Simulation summary

Calculations on AlGa3P5Tl (R3m) with LAK yield a hole mass (harmonic mean over directions) of 0.319 m_e.
Calculations on GeMgO3 (C2/m) ((001) biaxial strain, ε = +2%) with DFT-PBEsol yield a hole mass (harmonic mean over directions) of 3.008 m_e and a mean in-plane stress, positive in tension of 5.117 GPa.
With DFT-PBE, we obtain for HfO6Sr2Ti (P4/mmm) (remark: doubtful) a hole mass (harmonic mean over directions) of 1.311 m_e.
Calculations on B4PAs2Sb (Pmm2) with PBE+D4 yield a hole mass (harmonic mean over directions) of 0.263 m_e.
Calculations on AlGa3InP5 (R3m) with DFT (r2SCAN) yield a hole mass (harmonic mean over directions) of 0.317 m_e.
Calculations on KLiO6Ta2 (R32) with DFT-PBEsol yield a hole mass (harmonic mean over directions) of 2.169 m_e.
Calculations on HfO8Zr3 (Pm) with revTPSS yield a hole mass (harmonic mean over directions) of 2.224 m_e.
Calculations on sulvanite (Cu3S4V) with DFT-PBEsol yield a hole mass (harmonic mean over directions) of 0.693 m_e.
Calculations on BiNbO6Pb2 (Amm2) with DFT-PBE yield a hole mass (harmonic mean over directions) of 0.838 m_e.
Calculations on Na3S3SbSe (R3m) ((0001) biaxial strain, ε = -2.25%) with DFT (r2SCAN) yield a hole mass (harmonic mean over directions) of 0.935 m_e, an energy relative to the unstrained cell of 3.255 meV/atom and a mean in-plane stress, positive in tension of -1.004 GPa.
With DFT-PBEsol, we obtain for BaCdFP (P4/nmm) a hole mass (harmonic mean over directions) of 0.432 m_e.
Calculations on Mn2ZrTiO6 (R3) with DFT-PBEsol (remark: doubtful) yield a hole mass (harmonic mean over directions) of 5.657 m_e.
With PBE+D3(BJ), we obtain for Ge3Si3N8 (Pm) (-1.2% biaxial strain in the (100) plane) a hole mass (harmonic mean over directions) of 1.300 m_e.
Calculations on GeSeSnTe (Pm) (strained +1.8% in shear between [100] and [010]) with rev-vdW-DF2 yield a hole mass (harmonic mean over directions) of 0.356 m_e, an energy relative to the unstrained cell of 1.030 meV/atom and a shear stress of 0.663 GPa.
Calculations on KLaO6Zr2 (P4/mmm) with DFT (LDA) (remark: doubtful) yield a hole mass (harmonic mean over directions) of 1.514 m_e.
With r2SCAN+SOC, we obtain for F6InY (P4/mmm) (+1.5% (110) biaxial strain, out-of-plane dimension fixed) (remark: doubtful) a hole mass (harmonic mean over directions) of 3.666 m_e.